DFT results

Crystal & Symmetry & Theory & Formation energy from the elements [eV atom⁻¹] \\
\hline
Ca2PtGe3 & P6/mmm & r2SCAN+rVV10 & -0.8 \\
Ba2CeTiO6 & C2/m & r2SCAN meta-GGA & -3.4 \\
rhombohedral CaTiB2O6 & R-3 & r2SCAN meta-GGA & -3.0 \\
hexagonal In3Sr & P63/mmc & r2SCAN meta-GGA & -0.4 \\